Simulation summary

Q: What does GW (G0W0@PBE) give for Al₄As₃Sb (Pmm2)?
A: The calculated energy gap is 1.48 eV.

Q: What does rev-vdW-DF2 give for a neutral Se vacancy defect (next to 3 W) in HfWS₂Se₂ (P3m1) (24-atom cell)?
A: The near-Fermi-level density of states (DOS, window half-width ≈ 0.4 eV) is 0.275 states/eV per atom.

Q: What does RPBE+D3 give for In₃P₂Sb(100) surface (Imm2) (8.6 Å film) (remark: doubtful: it includes the strain energy of another functional's geometry)?
A: The surface formation energy is 0.58 J/m2.

Q: What does PET-OMAD-S (machine-learned potential) give for In₄GaAs₂Sb₃ (Cm)?
A: The atomic volume is 30.7 Å^3/atom.